Formula & Symmetry & System & Method & Result \\
\hline
Fe$_2$As$_2$O$_7$ & C2/m & - & DFT (PBEsol) & density of states within about 0.4 eV of the Fermi level 0.488 states/eV per atom; spin polarisation near the Fermi level -96.53 %; largest spin moment on one atom 3.529 μB \\
Ga$_5$AlN$_4$Sb$_2$ & Pmm2 & - & SCAN & density of states within about 0.4 eV of the Fermi level 0.134 states/eV per atom \\
In$_3$Al$_3$As$_3$N$_2$Sb & Cm & - & HSE06 hybrid DFT & density of states within about 0.4 eV of the Fermi level 0.038 states/eV per atom \\
Sc$_2$PbGe & Pm & - & DFT (PBEsol) & density of states within about 0.4 eV of the Fermi level 0.575 states/eV per atom; highest zone-centre vibration of the computed cell 241.3 cm⁻¹; energy of mixing from ScPb and ScGe in the Cmcm structure 78.61 meV/atom \\
V3CrMo & Cmcm & - & DFT (PBEsol) & density of states within about 0.4 eV of the Fermi level 1.120 states/eV per atom; shear modulus (Hill average) 48.34 GPa; Young's modulus (Hill average) 135.4 GPa; highest zone-centre vibration of the computed cell 302.4 cm⁻¹; energy of mixing from V3Cr2 and V3Mo2 in the I4/mmm structure 19.28 meV/atom; Poisson's ratio (Hill average) 0.401 \\
Ba4Pd4Te3Se & Imm2 & +1% biaxial strain in the (010) plane & DFT (PBEsol) & density of states within about 0.4 eV of the Fermi level 0.119 states/eV per atom; energy relative to the unstrained cell 2.453 meV/atom; mean in-plane stress, positive in tension 1.457 GPa \\
MgPtIn & F-43m & - & HSE06 hybrid DFT & density of states within about 0.4 eV of the Fermi level 0.374 states/eV per atom \\
Ta$_3$Nb$_2$Bi & Cmmm & - & HSE06 hybrid DFT & density of states within about 0.4 eV of the Fermi level 0.514 states/eV per atom; highest zone-centre vibration of the computed cell 234.5 cm⁻¹; energy of mixing from Nb5Bi and Ta5Bi in the Cmmm structure 6.385 meV/atom \\
Nb$_2$Pd$_3$Pt$_3$ & C222 & - & rev-vdW-DF2 & density of states within about 0.4 eV of the Fermi level 0.551 states/eV per atom \\
TiMo$_2$SiC$_2$ & P6$_3$/mmc & - & r2SCAN+SOC & density of states within about 0.4 eV of the Fermi level 0.523 states/eV per atom \\
La3Bi6SbAs2 & C2/m & -0.5% biaxial strain in the (010) plane & DFT-LDA & density of states within about 0.4 eV of the Fermi level 0.549 states/eV per atom \\
HfNbN$_2$ & P$\bar{3}$m1 & 2 + 2 superlattice & r2SCAN+SOC & density of states within about 0.4 eV of the Fermi level 0.242 states/eV per atom \\
Hf$_2$Al & I4/mcm & - & MS-B86bl & density of states within about 0.4 eV of the Fermi level 1.061 states/eV per atom \\
Ta$_2$GaB & Cm & - & HSE06 hybrid DFT & density of states within about 0.4 eV of the Fermi level 0.257 states/eV per atom \\
CoNiCu$_4$ & P4/mmm & - & AM05 & density of states within about 0.4 eV of the Fermi level 0.852 states/eV per atom; spin polarisation near the Fermi level -32.52 %; largest spin moment on one atom 1.622 μB \\
LiPd$_2$Au$_9$ & P$\bar{3}$m1 & - & HISS & density of states within about 0.4 eV of the Fermi level 0.241 states/eV per atom \\